According to DSH, Al3As2Sb [P63mc, No. 186] has a calculated widest band gap in the vicinity of the Fermi level of 1.533 eV and a calculated energy gap between occupied and unoccupied states of 1.533 eV.
At the DFT-HSE06 level, the cesium lanthanum lead fluoride CsLaPbF6 [P3, No. 143] shows a calculated widest band gap in the vicinity of the Fermi level of 6.705 eV and a calculated energy gap between occupied and unoccupied states of 6.705 eV.
At the BEEF-vdW level, an atomically thin sheet of silver hafnium chloride Ag2HfCl6 shows a calculated widest band gap in the vicinity of the Fermi level of 2.748 eV and a calculated energy gap between occupied and unoccupied states of 2.748 eV.
According to mBJ, Al2PAs [C2] has a calculated widest band gap in the vicinity of the Fermi level of 2.168 eV and a calculated energy gap between occupied and unoccupied states of 2.168 eV.
At the DFT-r2SCAN level, the neutral Rb self-interstitial (Rb_i) in rubidium manganese iodide Rb2MnI6 [Fm-3m, No. 225] (36-atom simulation cell) shows a calculated widest band gap in the vicinity of the Fermi level of 1.167 eV and a calculated energy gap between occupied and unoccupied states of 0.000 eV.
According to r2SCAN+D3(BJ), a substitutional Nb impurity at the Hf site (Nb_Hf) in Hf2TiGeO8 [P2/m, No. 10] (substituted fraction x = 1/4) has a calculated widest band gap in the vicinity of the Fermi level of 2.114 eV and a calculated energy gap between occupied and unoccupied states of 0.000 eV.
According to DFT-HSE06, In3Ga5P7As [Cm, No. 8] has a calculated widest band gap in the vicinity of the Fermi level of 1.757 eV and a calculated energy gap between occupied and unoccupied states of 1.757 eV.
At the DFT-HSE06 level, the magnesium lead manganese oxide Mg2PbMnO6 [R3, No. 146] shows a calculated widest band gap in the vicinity of the Fermi level of 2.750 eV, a calculated energy gap between occupied and unoccupied states of 2.750 eV and a maximum spin magnetic moment on a single atom of 2.796 Bohr magnetons.